ωB97X-D3(BJ) predicts that the product complex of the gas-phase protolysis W((CH3)3CN)2(N(CH3)2)2 + HCOOH → W((CH3)3CN)2(N(CH3)2)(HCOO) + HN(CH3)2 (in the singlet electronic state) has a W–N distance (bond broken in the reaction) of 2.31 Å, a Mayer bond order of the W–N bond broken in the reaction of 0.38, a H–O distance (bond broken in the reaction) of 3.79 Å, a Mayer bond order of the H–O bond broken in the reaction of 0.00, a d(W–O) for the bond formed by the reaction of 2.30 Å and a MBO of the W–O bond that forms in the reaction of 0.79.
ωB97X-D3(BJ) predicts that an intermediate of the gas-phase ligand exchange W((CH3)3CN)2(N(CH3)2)2 + BH3 → WH((CH3)3CN)2(N(CH3)2) + BH2N(CH3)2 (singlet, with both the old and the new bonds) has a W–N distance (bond broken in the reaction) of 2.16 Å, a Mayer bond order of the W–N bond broken in the reaction of 0.51, a B–H distance (bond broken in the reaction) of 1.29 Å, a Mayer bond order of the B–H bond broken in the reaction of 0.68, a d(W–H) for the bond formed by the reaction of 1.95 Å and a MBO of the W–H bond that forms in the reaction of 0.29.
ωB97X-D3(BJ) gives the gas-phase ligand exchange WH2Cp2 + Al(N(CH3)2)3 → WH(N(CH3)2)Cp2 + AlH(N(CH3)2)2 a W-N bond length in the first product (bond formed by the reaction) of 2.06 Å, a Mayer bond order of the new W-N bond in the first product of 0.94, a Hirshfeld charge q(W) in the first product of 0.32 e, an Al-H bond length in the second product (bond formed by the reaction) of 1.58 Å, a Mayer bond order (MBO) of the newly formed Al–H bond in the second product of 0.98 and a Hirshfeld charge on Al in the second product of 0.53 e.
B3LYP-D4/C-PCM gives the second transition state in the aqueous cleavage of the W-N bond of WO2(OH)-NHWO2OH (a cluster model of the oxidised surface of a nitride of W) by HF with H3O⁺ (3 further explicit waters, etchant at 1 mol/L, its parts already together, a path on which the metal first binds the new group; at this point: W-N breaks) a distance between the central W and the leaving N of 2.940 Å and a magnitude of the imaginary vibrational frequency of 44 cm^-1.